the zinc molybdenum oxide ZnMo2O7 (P21) was studied in r²SCAN, where its density ρ equals 3.39 g/cm³, its energy above the convex hull of competing phases equals 52 meV/atom and its energy of cohesion equals 5.23 eV per atom.